DFT results

* MoNbS₂Se₂ in P-6m2, neutral Se_Mo, 24-atom supercell, elemental reference states: optB88-vdW (remark: doubtful: it includes the strain energy of another functional's geometry) E_form 5.09 eV
* Cu in Fm-3m, neutral Cu vacancy, 27-atom cell, from the pure elements: GFN1-xTB (tight binding) E_form 0.18 eV [expt.: Cu (Fm-3m): vacancy formation energy 1.28 eV (best value from quenching and positron annihilation)]
* AlPb2TaO6 in Pmm2, neutral O vacancy (site 2 of 5), 40-atom cell, from the pure elements: DFT (PBEsol) E_form 5.02 eV
* C14 Al₂Zr, neutral V_Zr, 36-site supercell, μ_Al at the Al-rich limit: PET-OMAD-S (machine-learned potential) E_form 1.41 eV